First-principles data

When Ga substituting for Si (next to 1 Ge and 3 Si) in GeSi2 (P-3m1) (under -1.2% of biaxial strain in the (0001) plane ({111} on the underlying cubic axes), 1 in 36) is calculated with SevenNet-0 (machine-learned potential), the substitution energy is 0.14 eV.
When a gallium atom occupying an aluminum lattice site (5-fold site) in BaAl₄ (I4/mmm) (under +1.5% of biaxial strain in the (001) plane, 1 in 20) is calculated with DFT (LDA), the substitution energy is -0.36 eV.